Computed values

* tetragonal BaTiO3 (P4mm), Cr on Ti's site: r2SCAN (remark: the perfect host is probably unstable at 0 K) r_min(Cr–O), charge state q = -1 1.99 Å, Cr displacement from the ideal lattice site, charge state -1 0.08 Å
* HfZrO4 (P-1), Cr on Hf's site, an ordered alloy: HSE06 r_min(Cr–O), charge state q = -1 1.92 Å, Cr displacement from the ideal lattice site, charge state -1 0.26 Å, r_min(Cr–O), charge state q = -2 1.97 Å, Cr displacement from the ideal lattice site, charge state -2 0.53 Å
* monoclinic hafnium dioxide, Cr incorporated on the Hf sublattice (CrHf): r2SCAN r_min(Cr–O), charge state q = +2 1.68 Å, Cr displacement from the ideal lattice site, charge state +2 0.24 Å
* alpha-aluminium oxide, Cr incorporated on the Al sublattice (CrAl): r2SCAN r_min(Cr–O), charge state q = -2 2.00 Å, Cr displacement from the ideal lattice site, charge state -2 0.51 Å
* α-gallia, Cr incorporated on the Ga sublattice (CrGa): HSE06 r_min(Cr–O), charge state q = +3 1.65 Å, Cr displacement from the ideal lattice site, charge state +3 0.01 Å, r_min(Cr–O), charge state q = +2 1.64 Å, Cr displacement from the ideal lattice site, charge state +2 0.06 Å, r_min(Cr–O), charge state q = +1 1.85 Å, Cr displacement from the ideal lattice site, charge state +1 0.06 Å
* rocksalt magnesia, Cr incorporated on the Mg sublattice (CrMg): DD-RSH-CAM r_min(Cr–O), charge state q = -1 2.25 Å, Cr displacement from the ideal lattice site, charge state -1 0.00 Å
* rhombohedral IGZO (R3m, rhombohedral), Cr incorporated on the In sublattice (CrIn): r2SCAN (remark: this charge state isn't settled) r_min(Cr–O), charge state q = +3 1.74 Å, Cr displacement from the ideal lattice site, charge state +3 0.25 Å, r_min(Cr–O), charge state q = +2 1.74 Å, Cr displacement from the ideal lattice site, charge state +2 0.17 Å, r_min(Cr–O), charge state q = +1 1.93 Å, Cr displacement from the ideal lattice site, charge state +1 0.01 Å
* trigonal LN, Cr interstitial defect (Cr_i): DD-RSH-CAM (remark: the guest may have taken a host atom's site; this charge state isn't settled) r_min(Cr–O), charge state q = +5 1.77 Å, r_min(Cr–O), charge state q = +4 1.81 Å, r_min(Cr–O), charge state q = +3 1.98 Å
* alpha-stannous oxide (P4/nmm, tetragonal), Cr interstitial defect (Cr_i): DD-RSH-CAM r_min(Cr–O), charge state q = +1 1.95 Å, r_min(Cr–O), charge state q = 0 1.96 Å
* anatase titania (I41/amd, tetragonal), Cr interstitial defect (Cr_i): DD-RSH-CAM (remark: this charge state isn't settled) r_min(Cr–O), charge state q = +5 1.61 Å, r_min(Cr–O), charge state q = +4 1.73 Å, r_min(Cr–O), charge state q = +3 1.90 Å, r_min(Cr–O), charge state q = +2 1.95 Å
* tetragonal lead titanium oxide, Cr incorporated on the Ti sublattice (CrTi): r2SCAN r_min(Cr–O), charge state q = +2 1.61 Å, Cr displacement from the ideal lattice site, charge state +2 0.06 Å, r_min(Cr–O), charge state q = +1 1.60 Å, Cr displacement from the ideal lattice site, charge state +1 0.01 Å, r_min(Cr–O), charge state q = -1 1.88 Å, Cr displacement from the ideal lattice site, charge state -1 0.17 Å